amorphous Al2O3 with 7.2 OH per nm², inhibitor layer of (dimethylamino)dimethyl(octyl)silane (bound by SiMe2(nOct)(NMe2) + H* → SiC10H23* + C2H7N), 1.11 nm² cell / r²SCAN+rVV10 (remark: this method missed its lab check on layers' densities and losses; one patch of a glass that a learned potential made; the slab has a lower form) / θ_sat, until sites run out or further molecules gain over 0.8 eV less than the first: 2.7 molecules per nm²
amorphous Si₃N₄ with surface densities of 4.3 NH₂ and 4.3 NH per nm², inhibitor layer of butanethiol (bound by BuSH + NH2* → C4H9S* + NH3), 1.16 nm² cell / HSE06-D3(BJ)//r²SCAN+rVV10 (remark: r2SCAN+rVV10 missed its lab check on layers' densities and losses; one patch of a glass that a learned potential made; the slab has a lower form; this layer may not form) / θ_sat, until sites run out or further molecules gain over 0.5 eV less than the first: 3.4 molecules per nm²
OH-terminated amorphous SiO₂ (4.1 OH nm⁻²), inhibitor layer of pivalic acid (bound by tBuCOOH + OH* → C5H9O2* + H2O), 1.45 nm² cell / optB88-vdW//r²SCAN+rVV10 (remark: r2SCAN+rVV10 missed its lab check on layers' densities and losses; one patch of a glass that a learned potential made; the slab has a lower form) / θ_sat, until sites run out or further molecules gain over 0.7 eV less than the first: 2.8 molecules per nm²
clean Mo(110), inhibitor layer of pyridine (bound by pyridine → C5H4N* + ½ H2), 1.54 nm² cell / rev-vdW-DF2//r²SCAN+rVV10 (remark: r2SCAN+rVV10 missed its lab check on layers' densities and losses) / θ_sat, until sites run out or further molecules gain over 2.0 eV less than the first: 4.6 molecules per nm²
clean Cu(110), inhibitor layer of (dimethylamino)trimethylsilane (bound by SiMe3(NMe2) → SiC5H14N* + ½ H2), 1.08 nm² cell / RPBE//r²SCAN+rVV10 (remark: r2SCAN+rVV10 missed its lab check on layers' densities and losses) / θ_sat, until sites run out or further molecules gain over 0.5 eV less than the first: 1.9 molecules per nm²
amorphous HfO2 with 6.7 OH per nm², inhibitor layer of 2,2,6,6-tetramethyl-3,5-heptanedione (enol) (bound by Hthd + OH* → C11H19O2* + H2O), 1.19 nm² cell / r²SCAN+rVV10 (remark: this method missed its lab check on layers' densities and losses; one patch of a glass that a learned potential made) / θ_sat, until sites run out or further molecules gain over 1.1 eV less than the first: 1.7 molecules per nm²